Computed values

Calculations on a Si atom (bonded to 1 O at 1.60 Å and 3 Si at 2.33 to 2.53 Å; bonded to the added O; 0.5 Å into the Si from the interface) at a Si dangling bond (backed by three Si) with added O (charge -1; 0.1 Å into the amorphous HfO2 from the interface) in a stack of HfO₂-on-silicon system with (001) substrate orientation with HSE06 ΔSCF (remark: atoms' shifts narrowly missed their lab check; one small model of the interface; the frozen core made Si's shifts 12% too large in test molecules) yield a core-level Si 2p binding-energy shift (relative to the mean line inside the Si without the defect) of 0.35 eV.